| Crystal | Symmetry | System | Method | Remark | Result |
|---|---|---|---|---|---|
| LiCs3Ge4O10(001) surface | P-421m | - | r²SCAN | - | valence band maximum below the vacuum level 4.88 eV |
| ZnVO3 | P-1 | (011) surface | r²SCAN | perhaps lowered by a distortion | surface energy per unit area 0.80 J m⁻² |
| Sc2LaO4(130) surface | Cmcm | - | r²SCAN | - | vacuum work function 2.49 eV |
| Cs2UO4 | Pbam | - | HSE06 | - | computed band gap 4.09 eV |
| MgCu2SiTe4 | Pmn21 | - | r²SCAN+rVV10 | - | ΔEf -0.31 eV atom⁻¹ |
| Cs2Rb2BaSrTh2O8 | P2 | - | HSE06 | - | computed band gap 4.50 eV |
| FeW4N70Br | P1 | - | r²SCAN+rVV10 | - | volumetric mass density 2.79 g cm⁻³; energy above the lowest-energy combination of other phases 640 meV/atom; cohesive energy of the solid 4.44 eV atom⁻¹ |
| Ta7PbO19 | P2 | - | r²SCAN | - | volumetric mass density 8.68 g cm⁻³; energy above the lowest-energy combination of other phases 26 meV/atom; cohesive energy of the solid 7.07 eV atom⁻¹ |